Task: estimate the r2SCAN+rVV10 result for the R32 Ni3S2(10-11)/Fm-3m AcH2(110) interface.
Answer: work per unit area to separate the interface into two free surfaces 1.67 J m-2, minimum interfacial distance 2.72 Å and work function of Ni3S2 minus that of AcH2 2.92 eV

Task: estimate the r2SCAN+rVV10 result for the Pnnm CuSe2(101)/Fm-3m ZrN(100) interface.
Answer: work per unit area to separate the interface into two free surfaces 2.11 J m-2, minimum interfacial distance 2.62 Å and work function of CuSe2 minus that of ZrN 3.17 eV

Task: estimate the r2SCAN with HSE06 band edges result for the MnSi/AlSb(110) interface (remark: this method failed a lab check: a barrier's change between two contacts on one III–V crystal; this method failed a lab check: a barrier's change between two nitrides or other such compounds on Si or Ge).
Answer: electron injection barrier 0.894 eV and hole injection barrier 0.677 eV

Task: estimate the r2SCAN+rVV10 result for I-42m Cu2ZnSiTe4(001) on F-43m AlSb(110).
Answer: work per unit area to separate the interface into two free surfaces 0.497 J m-2, minimum interfacial distance 2.40 Å and interface dipole potential step ΔV -0.124 eV

Q: What does r2SCAN+rVV10 give for the P6_3/mmc ZrNi3(0001)/Pnnm CrB4(001) interface?
A: The work per unit area to separate the interface into two free surfaces is 5.07 J m-2, the minimum interfacial distance is 2.10 Å and the work function of ZrNi3 minus that of CrB4 is -0.166 eV.

Q: What does r2SCAN+rVV10 give for the I4/mmm Pt2Si(101)/Fm-3m Au(111) interface, fit 3?
A: The work per unit area to separate the interface into two free surfaces is 2.23 J m-2, the minimum interfacial distance is 2.64 Å and the work function of Pt2Si minus that of Au is -0.349 eV.

Task: estimate the r2SCAN+rVV10 result for the P6/mmm TaB2(0001)/Fm-3m ZrO2(111) interface.
Answer: minimum interfacial distance 2.14 Å and interface dipole potential step ΔV 1.05 eV

Q: What does r2SCAN+rVV10 give for F-43m DyNiSb(110) on R-3 Ba2BiSbO6(10-14)?
A: The work per unit area to separate the interface into two free surfaces is 2.19 J m-2, the minimum interfacial distance is 2.03 Å and the interface dipole potential step ΔV is 0.356 eV.